Hf1 P1 Sb1 Zr1 (10-11) (space group P6_3mc, hexagonal), terminated by Zr over P and, on the other side, terminated by Sb over Zr and P | r2SCAN | mean surface energy: 1.45 J/m² | mean tensile surface stress averaged over directions: 0.9 N/m
montroydite (HgO) (space group Pnma, orthorhombic), (021) facet, terminated by O over 2 Hg | r²SCAN+rVV10 | surface energy: 0.5 J/m2